{"formula": "GaIn3Pt4", "sg": "I4/mmm", "xc": "optPBE-vdW", "calculated band gap [eV]": 0.0}
{"formula": "La6Sb3PSe2", "sg": "C2/m", "xc": "PBEsol", "calculated band gap [eV]": 0.0}
{"formula": "W3Ag2Ni", "sg": "P4/mmm", "xc": "HSE06", "calculated band gap [eV]": 0.0}
{"formula": "CsIBr", "sg": "C2/m", "case": "C2/m ordered phase, 50% dissimilar pairs", "xc": "HSE06", "calculated band gap [eV]": 3.1}
{"formula": "PbFCl-type gadolinium oxychloride", "xc": "PBEsol", "calculated band gap [eV]": 3.1}
{"formula": "FeCrV6", "sg": "Cmmm", "case": "under an applied pressure of 5 GPa", "xc": "HSE06", "calculated band gap [eV]": 0.0}
{"formula": "Co3CuSe4S4", "sg": "C2/m", "xc": "EV93", "calculated band gap [eV]": 0.0}
{"formula": "Cu4MoTi5", "sg": "P4/mmm", "case": "lattice fixed to that of Ti5MoRu4", "xc": "HSE06", "calculated band gap [eV]": 0.0}
{"formula": "lutetium tantalate", "sg": "Cmc21", "xc": "LDA", "calculated band gap [eV]": 3.4}
{"formula": "H4PbAsCl3", "sg": "R3", "xc": "SCAN+rVV10", "calculated band gap [eV]": 2.3}
{"formula": "xenon", "sg": "P63/mmc", "case": "(0001) in-plane biaxial strain of -3.6%", "xc": "HISS", "calculated band gap [eV]": 7.8, "measured": "unstrained Xe (solid): band gap 9.28 eV (ionization to conduction band bottom)"}
{"formula": "Mo4VS4Se6", "sg": "P3m1", "xc": "PBEsol+DMFT", "calculated band gap [eV]": 0.0}
{"formula": "IrPt9Mg2", "sg": "P4/mmm", "xc": "HISS", "calculated band gap [eV]": 0.0}
{"formula": "TaW2Se4Te2", "sg": "P3m1", "xc": "r2SCAN+rVV10", "calculated band gap [eV]": 0.0}
{"formula": "IrZr6Sb2", "sg": "P-62m", "case": "(0001) in-plane biaxial strain of -2.4%", "xc": "PBEsol", "calculated band gap [eV]": 0.0}
{"formula": "W3TaTe8", "sg": "P-6m2", "xc": "r2SCAN+rVV10", "calculated band gap [eV]": 0.0}